Simulation summary

1. trigonal Zn2SSe in P3m1, under biaxial strain of +2% in the (0001) plane: rVV10 volume per atom 22 Å³/atom
2. hexagonal CdIn2SiO6 in P-6m2: MACE-MPA-0 (machine-learned potential) volume per atom 13 Å³/atom